DFT results

According to PBE+D3(BJ), VMoSe₄ in P2₁/m, No. 11 has a ΔEf of -0.62 eV/atom. According to PBEsol, Bi₂SbS₃ in P3̄m1, No. 164 (remark: without LO-TO splitting) has a highest optical phonon frequency at Γ of 218 1/cm.